DFT results

| crystal | system | theory | remark | ΔEr averaged over coverage from 0 to this value [eV] |
|---|---|---|---|---|
| bare GaN(101̄0) following chlorine adsorption, 12.2 × 10¹⁴ cm⁻² Cl added | reaction HCl(g) → Cl(surface) + 1/2 H2(g), 0.99 nm² supercell | r2SCAN+rVV10 | not checked against measurements; a rebuilt layer, which a real surface needn't reach | -0.53 |
| Ge(100)-(2×1), with one Cl on each dimer atom, after adsorbing 6.3 O per nm² | reaction H2O(g) → O(surface) + H2(g), 1.28 nm² cell | RPBE//r2SCAN+rVV10 | r2SCAN+rVV10 missed its lab check on metals; a rebuilt layer, which a real surface needn't reach | 0.42 |